2H-tungsten diselenide, Fe at the W position
functional: DD-RSH-CAM
remark: this charge state isn't settled
closest iron–selenium distance, charge state -4: 2.53 angstrom
iron displacement from the lattice site in the -4 charge state: 0.01 angstrom